Calculated properties

When a Zn atom (bonded to 4 O; 3.32 Å from the defect) at interstitial H (charge -1; as a hydroxyl; nearest metals Zn at 2.6 Å, In at 2.7 Å, In at 2.7 Å, In at 2.7 Å and In at 2.9 Å) in InGaZnO<sub>4</sub> (amorphous, quench rate = 270 K/ps) is calculated with LAK on r2SCAN geometries (remark: such values missed their lab check; a learned potential made the glass; it may ionize in a larger cell; metals trap two of the electrons, and in HSE06 such forms are almost never as stable as charge +1), the quadrupole coupling C_Q of ⁶⁷Zn is -22.8 MHz.
We ran r2SCAN on a Zn atom (neighbours O at 1.99, 1.99 and 1.99 Å; H at 1.62 Å; nearest metal Zn at 2.91 Å; 1.62 Å from the defect) at interstitial H (charge -1; as H on metal; nearest metals Zn at 1.6 Å, Zn at 1.8 Å, In at 2.2 Å, Zn at 2.6 Å and Zn at 3.4 Å) in a-InZnO (In:Zn = 1:3) (remark: such values missed their lab check; a learned potential made the glass; usually not the lowest form at this charge; includes a lasting rearrangement of the glass) and found that its quadrupole coupling C_Q of ⁶⁷Zn is 10.3 MHz and its field-gradient asymmetry η is 0.63.
We ran HSE06 on r2SCAN geometries on a Zn atom (bonded to 5 O at 2.01 to 2.16 Å) (the higher in coupling of 2 such) in amorphous In-Ga-Zn oxide (In:Ga:Zn = 1:3:6) (defect-free, quenched sample 4) (remark: such values missed their lab check; a learned potential made the glass) and found that its quadrupole coupling C_Q of ⁶⁷Zn is 16.7 MHz.
When a Zn atom (bonded to 4 O at 1.96 to 2.02 Å) in amorphous In-Ga-Zn oxide (In:Ga:Zn = 3:1:2) (defect-free, quenched sample 5) is calculated with LAK on r2SCAN geometries (remark: such values missed their lab check; a learned potential made the glass), the quadrupole coupling C_Q of ⁶⁷Zn is 32.7 MHz.